DFT results

K2AlRhSeS3 [Cm] (2/2 superlattice) was studied in HSE06, where its average distance from Rh to its 6 nearest neighbors equals 2.432 Å and its average distance from Al to its 6 nearest neighbors equals 2.483 Å.